DFT results

When (CH4N2)(C2N2S4) (P1) (window: 50 500) is calculated with r2SCAN+D4, the ν of the strongest IR band within 50–500 cm⁻¹ is 196 cm⁻¹, the band strength A of the most intense infrared absorption within 50–500 cm⁻¹ is 178 km/mol per formula unit, the volume-normalized sum of IR mode intensities from 50 to 500 cm⁻¹ is 4.29 km/mol per Å³, the fraction of the full-spectrum IR intensity in the strongest line between 50 and 500 cm⁻¹ is 3 % and the ω_max(Γ) without LO-TO splitting is 3615 cm⁻¹.